DFT results

With PBEsol, we obtain for Ti$_5$Cr in Cmmm a formation energy per atom of 0.02 eV/atom. With MACE-MPA-0 (machine-learned potential), we obtain for CoFe$_3$N$_4$ in Pc a formation energy per atom of -0.03 eV/atom. With rVV10, we obtain for GeWS2Se2 in C2/m a formation energy per atom of -0.34 eV/atom. Calculations on La$_3$Au$_3$Sb$_4$ in I$\bar{4}$3d with r²SCAN yield a formation energy per atom of -1.10 eV/atom. With rVV10, we obtain for Zr$_2$VW$_3$ in P4/mmm (remark: doubtful: it includes the strain energy of another functional's geometry) a formation energy per atom of 0.19 eV/atom. With PBEsol, we obtain for AgNaIn$_2$Se$_4$ in I$\bar{4}$2m a formation energy per atom of -0.54 eV/atom. With r2SCAN+rVV10, we obtain for Ta$_2$SnTe$_6$ in C2/m a formation energy per atom of -0.33 eV/atom. With r²SCAN, we obtain for YGeTaO$_6$ in P$\bar{3}$1m a formation energy per atom of -2.94 eV/atom.